Within PET-OMAD-S (machine-learned potential), orthorhombic ordered LaAs₀.₅Sb₀.₅ (Imma, No. 74) is found to have a mean atomic volume of 31.5 Å³ per atom.